Simulation summary

| Formula | System | Theory | Result |
|---|---|---|---|
| aqueous [Ge(C2H3O2)(C2H4O2)(OH)3] | trigonal bipyramidal, singlet, ligand bound by 2 carboxyl O, protonated at carboxyl O; ligand, in any protonation state: acetate | B3LYP-D4/C-PCM with 12 explicit outer waters | avg. d(Ge–O_carboxyl) 1.995 Å; average Ge–OH bond length 1.784 Å; number of hydrogen bonds donated to outer-sphere water molecules 2; no. of H-bonds accepted from outer H₂O 4 |
| [Ge(C3H2O4)2(H2O)2](aq) | octahedral, singlet, ligand bound by 4 carboxyl O; ligand, in any protonation state: malonate | B3LYP-D4/C-PCM with 12 explicit outer waters | avg. d(Ge–O_carboxyl) 1.887 Å; ⟨r(Ge–OH2)⟩ 1.913 Å; number of hydrogen bonds donated to outer-sphere water molecules 4; no. of H-bonds accepted from outer H₂O 6 |